Simulation summary

Q: What does r2SCAN meta-GGA give for AuPdMg<sub>2</sub> [P4/mmm, No. 123]?
A: The ε<sub>2</sub> at 3 eV excluding the intraband (Drude) term is 5.2 and the ε<sub>2</sub> at 5 eV excluding the intraband (Drude) term is 2.7.

Q: What does r2SCAN meta-GGA give for Ga<sub>2</sub>Pt<sub>4</sub>Ba<sub>3</sub> [C2/m, No. 12]?
A: The ħω_p (intraband, unscreened) is 2.87 eV, the smallest principal value of unscreened ħω_p is 1.82 eV, the energy of the lowest plasmon mode is 23.20 eV, the solar absorptivity of the opaque material is 51 %, the visible light transmission (VLT) through a 10 nm film is 34 % and the hyperbolic bandwidth is 0.00 eV.

Q: What does r2SCAN meta-GGA give for Ga<sub>12</sub>PdMg<sub>3</sub> [P4/mmm, No. 123]?
A: The ε<sub>1</sub> at 633 nm is -40 and the imaginary relative permittivity (2nk) at 633 nm is 22.

Q: What does HSE06 hybrid DFT give for Fr2DyAgF6 [Fm-3m] (remark: 4f levels left out)?
A: The theoretical energy band gap is 5.10 eV.

Task: estimate the r2SCAN+rVV10 result for Co<sub>2</sub>Ba<sub>4</sub>Se<sub>4</sub>I<sub>5</sub> [I4/m, No. 87].
Answer: site-resolved magnetic moment (Se) 0.05 μ_B

Task: estimate the r2SCAN+rVV10 result for MnSr<sub>2</sub>SbSe<sub>5</sub> [Cmc2<sub>1</sub>, No. 36].
Answer: Mn–Se nearest-neighbor distance 2.40 angstrom, Sb–Se nearest-neighbor distance 2.63 angstrom and Sr–Se nearest-neighbor distance 3.12 angstrom

Q: What does r2SCAN+U give for CoCaSr<sub>3</sub>O<sub>6</sub> [R-3c, No. 167]?
A: The electron effective mass is 5.30 m_0.

Q: What does r2SCAN meta-GGA give for PtIr<sub>6</sub>Rh [P4/mmm, No. 123]?
A: The perceptual lightness L* is 90, the a* is 2, the b* value is -1 and the C* value in CIELAB color space is 2.